First-principles data

C-type O3Y2, Mn substituting for Y, charge +1, spin 3/2, on the Y site with 6 O at a mean 2.28 Å, about S6 symmetry, nucleus: Mn with 6 O at 1.99 to 2.00 Å, part of the defect and with the most spin by DD-PBE0 on HSE06 geometries (remark: transition-metal guests' couplings missed their lab check; the orbital term is left out, and may be large) => A_iso(⁵⁵Mn) -124 MHz, ⁵⁵Mn anisotropic hyperfine coupling b (A∥ = a + 2b) 6.90 MHz
zinc-blende GaP (space group F-43m), Mn on Ga's site, charge 0, spin 2, about C3v symmetry, nucleus: Mn with 4 P at 2.40 to 2.42 Å, part of the defect and with the most spin by r²SCAN on HSE06 geometries (remark: transition-metal guests' couplings missed their lab check; the orbital term is left out, and may be large) => A_iso(⁵⁵Mn) -25.9 MHz, ⁵⁵Mn anisotropic hyperfine coupling b (A∥ = a + 2b) -8.28 MHz
hexagonal GaN, complex formed by S substituting for N and Mn substituting for Ga, charge 0, spin 5/2, about Cs symmetry, nucleus: Mn with 3 N at 2.02 to 2.03 Å and 1 S at 2.33 Å, part of the defect and with the most spin by PBEsol on HSE06 geometries (remark: transition-metal guests' couplings missed their lab check; the orbital term is left out, and may be large) => A_iso(⁵⁵Mn) -42.0 MHz, ⁵⁵Mn anisotropic hyperfine coupling b (A∥ = a + 2b) -2.59 MHz
zinc-blende Si0.5Ge0.5, Mn interstitial, an ordered alloy, charge +2, spin 5/2, about Td symmetry, nucleus: Mn with 4 Si at 2.51 to 2.52 Å and 6 Ge at 2.83 Å, part of the defect and with the most spin by r²SCAN on HSE06 geometries (remark: transition-metal guests' couplings missed their lab check; the orbital term is left out, and may be large) => A_iso(⁵⁵Mn) -47.9 MHz, ⁵⁵Mn anisotropic hyperfine coupling b (A∥ = a + 2b) 0.00 MHz